First-principles data

We ran HSE06 on tetragonal Mo₂IrRh (#139) and found that its E_form is -0.29 eV atom⁻¹.
When tetragonal BeNaAgSiSe₄ (#82) (-2.4% uniaxial strain along [110], other dimensions held) is calculated with r2SCAN, the average nearest-neighbor distance ⟨d_NN⟩ is 2.346 angstrom, the shortest Ag–neighbor distance in the first coordination shell is 2.689 angstrom and the largest Ag–ligand distance in the first coordination shell is 2.727 angstrom.
We ran PBEsol on monoclinic SnHfSi₂O₇ (#5) (remark: doubtful: two programs disagree under PBEsol) and found that its static dielectric constant ε_0 is 24.8.
When monoclinic Sr₂ScIn₃O₈ (#8) is calculated with r2SCANh, the calculated E_g is 3.63 eV.
We ran HSE06 on trigonal NiAuAl₂ (#156) and found that its C13 is 95.84 GPa, its C33 is 225.8 GPa, its C44 is 47.99 GPa, its ν_H is 0.375, its v_L (polycrystal) is 4.341 km/s and its v_t (polycrystal) is 1.942 km/s.
When orthorhombic Ga₃NP₂ (#21) (on the lattice of Al3NP2) is calculated with HSE06, the calculated min. direct gap is 0.974 eV.
We ran PBEsol on Li2PbI4 (C2/m) and found that its mean atomic volume is 36.1 Å³ per atom.
We ran CAM-B3LYP on rhombohedral Al₂AsSb (#160) (-0.5% uniaxial strain along [11-20]) and found that its calculated E_g is 3.79 eV.
When tetragonal BiCuSeO (#129) (at 6 GPa) is calculated with PBEsol, the lowest ω_opt(Γ) (< 0 if imaginary) is 68.17 1/cm.
We ran MACE-MPA-0 (machine-learned potential) on tetragonal Y₃RuNi₂ (#123) and found that its lowest ω_opt(Γ) (< 0 if imaginary) is 56.23 1/cm.
When tetragonal Ta₄Au (#87) (-1% biaxial strain in the (110) plane) is calculated with EAM (force field) (remark: without LO-TO splitting), the highest optical phonon frequency at Γ is 154 1/cm.
We ran HSE06 on monoclinic NbAl₅ (#8) (remark: doubtful: it includes the strain energy of another functional's geometry) and found that its E_form is -0.19 eV atom⁻¹.
When Ba2CuAu (P63/mmc) (-1.5% uniaxial strain along [1-100]) is calculated with r2SCAN, the lowest ω_opt(Γ) (< 0 if imaginary) is 10.21 1/cm.
We ran PET-OMat-S (machine-learned potential) on PtCoO2 (R-3m) and found that its mean atomic volume is 10.5 Å³ per atom.
When monoclinic Rh₃Cu₆InSn₂ (#12) is calculated with r2SCAN, the In–neighbour distance averaged over the 12 closest atoms is 2.722 angstrom and the Sn–neighbour distance averaged over the 12 closest atoms is 2.718 angstrom.
We ran PBEsol on cubic Mg₃NiSc₄ (#229) and found that its E_form is -0.04 eV atom⁻¹.